Simulation summary

ωB97M-V/SMD//B3LYP-D4 gives the aqueous cleavage of the Ga-As bond of Ga(OH)2(H2O)-AsH2 (a cluster model of GaAs) by water (3 further explicit waters, in pure water, hydrolysis) (remark: this method missed its lab check; includes the metal's uptake of water; the metal may hold too few waters) a ΔE_elec of the Ga–As bond-breaking transition state TS2 vs. separated reactants of -28.8 kJ mol⁻¹.